a-InGaZnO<sub>4</sub>:O_i (at a site where it rests at charge 0 as a peroxide ion, with O bonded to In at 2.22 Å, and O bonded to Ga at 1.92 Å, Ga at 2.08 Å, In at 2.39 Å, Fermi level at the conduction band minimum, against ½O2) was studied in r2SCAN (remark: a learned potential made the glass; not checked against measurements, and a related check on crystals missed; a single hole may be bound too weakly; one site in one model; includes a lasting rearrangement of the glass), where its formation energy (charge -1) equals 0.03 eV.
The reaction O-H* + PCl3 → O-PCl2* + HCl on amorphous SiO<sub>2</sub> after drying, with exposed, strained Si and a free OH coverage of 1.4 per nm² (1.45 nm² cell, gas at 10 Pa) was studied in transition-state theory on HSE06-D3(BJ)//r2SCAN+rVV10 (remark: r2SCAN+rVV10 missed its lab check on sticking probabilities; one patch of a glass that a learned potential made; the slab has a lower form; with estimated vibrations), where its log10 of the net rate per site in s⁻¹, ignoring competing reactions (150 °C) equals -10.7, its log10 of the net rate per site in s⁻¹, ignoring competing reactions (250 °C) equals -8.8, its log10 of the net rate per site in s⁻¹, ignoring competing reactions (350 °C) equals -7.5 and its log10 of the net rate per site in s⁻¹, ignoring competing reactions (450 °C) equals -6.5.
Within r2SCAN on r2SCAN+rVV10 geometries, an O atom (in C2H5O; bonded to C, and to 2 Hf of the surface) of reacted EtOH (split into C2H5O (on Hf) and H (on O)) on bare monoclinic HfO2(001) (coverage 0.95 per nm²) (remark: the surface is metastable, as it has a lower form; other products may be lower) is found to have a Bader charge of O (ground state) of -1.24 e, a Bader charge of O (with the core hole, counting its charge) of -0.74 e and an adsorbate's gain of Bader electrons with the core hole (which overstates the charge transfer) of 0.29.
Within r2SCAN ΔSCF on r2SCAN+rVV10 geometries, a C atom (in C11H24N3Zr, which has no bond to the surface; bonded to H, 2 C and Zr; one of 5 alike) of reacted ZrCp(NMe2)3 (turned into C11H24N3Zr (with H from the slab, with no bond to the surface)) on Ru(0001) with one fcc-bound H atom per top-layer Ru atom (coverage 0.99 per nm²) (remark: not checked against measurements; other products may be lower) is found to have an initial-state part of the C 1s shift (relative to C bonded to H, 2 C and Zr in gaseous ZrCp(NMe2)3, after adding the adsorbate-free surface's work function) of 2.31 eV.